| compound | case | functional | remark | result |
|---|---|---|---|---|
| Ru(0001) (clean surface) | surface Ru atom (bonded to 9 Ru, and to S of the adsorbate; level with the adsorbate-free surface's top heavy atom) beside reacted MeSO3H (split into CH3O2S (on Ru) and OH (on Ru)), adsorbed at an areal density of 0.99/nm² | r2SCAN ΔSCF on r2SCAN+rVV10 geometries | its lab check passed, but had no case like this; other products may be lower | Fermi-referenced Ru 3d5/2 XPS binding energy calibrated to a single measured peak 279.70 eV; XPS chemical shift of Ru 3d5/2 from the substrate component -0.30 eV; Ru 3d5/2 XPS shift due to initial-state effects, measured from the substrate's own peak -0.37 eV; final-state (screening) contribution to the Ru 3d5/2 binding energy shift from the substrate line 0.07 eV |
| subsurface interstitial H under the Mo(110) surface | the most weakly bound atom of an adsorbed layer of 10.7 H atoms/nm² (6 per cell), with the others left on the surface, most stable site 2.15 to 4.3 Å deep | rev-vdW-DF2 | - | maximum displacement d_max of any host atom in response to all H in the supercell 0.12 Å; total strain energy of the substrate in the simulation cell, arising from all its H atoms 0.30 eV |